compound; symmetry; theory; net magnetic moment μ [μ_B/atom]
RbPO3; P2_1/c; r2SCAN meta-GGA; 0.00
CuMn2P2O8; P-1; r2SCAN+U; 0.69
Cu2BaGeSe4; P3_121; r2SCANh; 0.00
Hf2Fe7; C2/m; r2SCAN+rVV10; 1.73